compound, symmetry, system, functional, result
Co₃PtN (cobalt platinum nitride), Pm3̄m, +1% biaxial strain in the (001) plane, vdW-DF-cx, density of states within about 0.2 eV of the Fermi level 1.106 states/eV per atom; spin polarisation near the Fermi level -66.62 %; largest spin moment on one atom 1.526 μB
Y₂NiZn intermetallic, P4/mmm, -, MACE-MPA-0 (machine-learned potential), elastic constant C44 28.10 GPa; Poisson's ratio (Hill average) 0.315; longitudinal speed of sound in a polycrystal 4.188 km/s; transverse speed of sound in a polycrystal 2.178 km/s; elastic Debye temperature 262.4 K
In2SeCl4, I4/mmm, -, LDA, hole mass (harmonic mean over directions) 0.281 m_e
B₂Sc₃N₅, R3m, -, optPBE-vdW, volume 11.3 Å³/atom